DFT results

crystal & system & functional & ionization potential [eV] \\
\hline
Ba₂CaO₆Te & film, in (110) orientation,, ca. 12 Å thick & PBEsol & 5.42 \\